DFT results

With PET-OMat-S (machine-learned potential), we obtain for C54 Ge2Ti (space group Fddd) (-1% biaxial strain in the (100) plane) an energy relative to the unstrained cell of 2.963 meV/atom and a mean in-plane stress, positive in tension of -2.954 GPa.
Calculations on cubic HfPtSi (space group F-43m) (+1% uniaxial strain along [001]) with LDA yield an energy relative to the unstrained cell of 0.807 meV/atom and a uniaxial stress, positive in tension of 1.446 GPa.